Simulation summary

formula; symmetry; functional; result
Ca2NiMnO6; P312; GW (G₀W₀@r2SCAN); "theoretical minimum direct band gap 3.02 eV; theoretical band-gap energy (incl. SOC) 2.83 eV; separation of the spin-resolved valence band edges Ev↑ and Ev↓ 0.49 eV; abs(E_CBM↑ − E_CBM↓) 0.00 eV; Z factor at the valence band edge 0.69; spectral weight of the quasiparticle peak at the CBM 0.69"
MnZrTe3; P21/m, No. 11; HSE06 hybrid DFT; theoretical minimum direct band gap 0.52 eV
CsFe2P5O16; Pc, No. 7; HSE06 hybrid DFT; theoretical minimum direct band gap 4.15 eV
Ag2Mn3Br8; R-3m, No. 166; HSE06 hybrid DFT; theoretical minimum direct band gap 3.68 eV
Rb2FePu3O12; C2/m; HSE06 hybrid DFT; theoretical minimum direct band gap 2.16 eV
RbCaIrH6; F-43m, No. 216; HSE06 hybrid DFT; "theoretical minimum direct band gap 4.46 eV; theoretical band-gap energy (incl. SOC) 4.11 eV; theoretical minimum direct band gap with spin-orbit coupling 4.19 eV"
C16H16S2; P21/c, No. 14; HSE06 hybrid DFT; "theoretical minimum direct band gap 3.35 eV; theoretical band-gap energy (incl. SOC) 3.31 eV"
Hg2SnCl2; R-3m; HSE06 hybrid DFT; "theoretical minimum direct band gap 1.50 eV; theoretical band-gap energy (incl. SOC) 1.47 eV; theoretical minimum direct band gap with spin-orbit coupling 1.47 eV"